aqueous conversion of [WO4]²⁻ to [WO3(C6H4NO2)(OH)]²⁻ by uptake of one neutral C6H5NO2 molecule, ligand, in any protonation state: picolinate
functional: ωB97M-V/SMD//B3LYP-D4 with 12 explicit outer waters plus a DLPNO-CCSD(T) correction found without them
remark: not checked against measurements, and ωB97M-V/SMD's mean absolute error on binding constants is 2.5 log units
decimal logarithm of the equilibrium constant K at 25 °C: 4.9

reaction of [Ge(OH)6]²⁻ with C6H5NO2 in water to give [Ge(C6H4NO2)(OH)5]²⁻ and H2O, ligand, in any protonation state: picolinate
functional: r²SCAN-D4/SMD//B3LYP-D4 with 12 explicit outer waters
remark: not checked against measurements, and ωB97M-V/SMD's mean absolute error on binding constants is 2.5 log units
decimal logarithm of the equilibrium constant K at 25 °C: -0.6